DFT results

Formula  Symmetry  Method  Result
intermetallic TaRu5  #65  r2SCAN  reflectivity for light of wavelength 450 nm 67 %; reflectivity for light of wavelength 550 nm 65 %; reflectivity for light of wavelength 633 nm 67 %; reflectivity for light of wavelength 650 nm 67 %
FrHgCmSe3  #63  r²SCAN+rVV10  electron effective mass along c 0.23 m0; m_e* along a 0.24 m0; electron effective mass along b 0.40 m0
niobium cobalt boride NbCo2B2  #11  r2SCAN  minimum Co–B interatomic distance 1.93 Å; minimum Nb–B interatomic distance 2.43 Å
silver chromium fluoride Ag6CrF12  #148  r2SCAN  shear modulus 12.1 GPa; modulus of elasticity in tension 34.2 GPa; transverse contraction ratio 0.42; calculated density 5.65 g/cm^3; modulus of hydrostatic compression 67.2 GPa; universal elastic anisotropy (A_U) 0.10